First-principles data

At the GFN1-xTB (tight binding) level, AlB3N3P (space group Cm) shows a volume of 10.3 Å³ per atom.
At the PET-OMat-S (machine-learned potential) level, the Mg-Pd-Ag compound MgPd2Ag3 (space group P6/mmm, #191) shows an elastic constant C44 of 33.73 GPa, a Poisson's ratio (Hill average) of 0.320, a longitudinal speed of sound in a polycrystal of 4.132 km/s, a transverse speed of sound in a polycrystal of 2.128 km/s and an elastic Debye temperature of 265.3 K.
According to WC, magnesium aluminum gallium oxide (Mg2AlGa3O8) (space group Cm, #8) (remark: doubtful: it includes the strain energy of another functional's geometry) has an energy of mixing from MgAl2O4 and MgGa2O4 in the Cmcm structure of 5.980 meV/atom.
According to rVV10, vanadium platinum sulfide (VPt2S6) (space group C2/m, #12) (on the lattice of SnPt2S6) has a density of states within about 0.2 eV of the Fermi level of 0.519 states/eV per atom, a spin polarisation near the Fermi level of 81.98 % and a largest spin moment on one atom of 1.159 μB.
At the PBEsol level, Ta (space group Im-3m, #229) (+2.4% uniaxial strain along [111]) shows an electrons' mean free path at 300 K of 3.393 nm.
According to r2SCAN, NaSbSe2 (space group R-3m, #166) (remark: without LO-TO splitting) has a highest zone-center phonon of 193 cm⁻¹.
At the PET-OMat-S+D3(BJ) (machine-learned potential) level, Ag2BaSiSeS3 (space group Cm, #8) shows a formation energy of -0.94 eV per atom.
At the DD-r2SCANH level, cadmium hafnium fluoride (CdHfF6) (space group Fm-3m, #225) (on the lattice of ZnHfF6) shows a calculated smallest direct gap of 12.45 eV.